Within rev-vdW-DF2, MoCl on Si-terminated hexagonal MoSi2(10-11) is found to have a minimum bond length from adsorbed-species molybdenum to surface silicon of 2.32 angstrom, a d_min(Mo_ads-Mo_surf) of 2.66 angstrom and an adsorbate Mo–Cl bond length of 2.27 angstrom.